Calculated properties

With HSE06, we obtain for a near-interface O vacancy with incorporated H in the SiO2/Si(001) stack (in the amorphous SiO2, 5.3 Å away from interface 1) (remark: one site in one model; not checked against measurements) a binding energy (positive if bound) relative to interstitial H 2.3 Å into the amorphous SiO2 (Fermi level at the VBM of Si) of 0.50 eV and a binding energy (positive if bound) relative to interstitial H 2.3 Å into the amorphous SiO2 (Fermi level at mid-gap of Si) of 0.50 eV.